Calculated properties

WMoN2 (P-3m1), +1.5% uniaxial strain along [0001] by DFT (PBE) → N(E) within ~0.2 eV of EF 0.465 states/eV per atom, mean magnitude of the group velocity on the Fermi surface 7.110 10⁵ m/s, elastic strain energy 4.573 meV per atom, uniaxial stress (tension positive) 10.03 GPa
Ta5AlC6 (Pmmm) by DFT (PBE) → volume 11.0 Å³/atom
Sn3Ge4Si3 (Cm) by PET-MAD-S 1.6 (machine-learned potential) → compression modulus 60 GPa
CoCd₂TeO₆ (No. 225), fixed CoPb₂TeO₆ cell by DFT (PBE) (remark: doubtful) → mean distance to the closest neighbouring atom 2.172 Å
SnSiC2 (P63mc) by SevenNet-l3i5 (machine-learned potential) → C44 80.47 GPa, νH 0.254, empirically estimated Vickers hardness 13.70 GPa, longitudinal sound velocity vl (polycrystalline) 7.167 km s⁻¹, S-wave velocity of the polycrystalline material 4.114 km s⁻¹, θD^el 575.2 K
Sr2TiRuO6 (P4/mmm), +1.5% shear strain between [100] and [001] by DFT-LDA → theoretical electronic band gap 0.00 eV
Mg₂GeSiN₄ (No. 7), -1.5% [010] uniaxial strain by PET-OMat-S (machine-learned potential) → elastic strain energy 1.823 meV per atom, uniaxial stress (tension positive) -3.364 GPa
SnSiO4 (Cmmm), +2.4% biaxial strain in the (001) plane by DFT (PBEsol) → elastic strain energy 13.37 meV per atom, mean in-plane stress (negative in compression) 8.785 GPa
Ti₄S₅Se₃ (No. 156) by PBE+D3(BJ) → N(E) within ~0.4 eV of EF 0.397 states/eV per atom
rock-salt lead telluride by DFT (PBEsol) → theoretical electronic band gap 0.65 eV; vs measured: band gap 0.3 eV (approximate)
MgCdSn₂O₆ (magnesium cadmium tin oxide) (No. 146) by DFT (PBE) → heat of formation -1.72 eV atom⁻¹
Si₃C (No. 11), fixed Ge₃C cell by MS2 → theoretical electronic band gap 0.00 eV
MgGeN2 (R3m) by DFT-LDA (remark: doubtful) → reciprocal of the direction-averaged inverse hole effective mass 0.459 mₑ
monteponite (cadmium oxide) by PW91 → Voigt–Reuss–Hill shear modulus 52.90 GPa, Young's modulus (Voigt–Reuss–Hill average) 140.1 GPa, C11 205.8 GPa, C12 96.82 GPa, C44 51.86 GPa, νH 0.325
Sc3SbTe6, sheet by HSE06 hybrid DFT (remark: doubtful) → E_vac − E_VBM 6.06 eV
HZO (No. 7), (010)-plane biaxial strain: +0.75% by DFT (PBE) → distance from Zr to its farthest first-shell neighbor 2.306 Å, relative change in the (010) interplanar spacing -0.500 %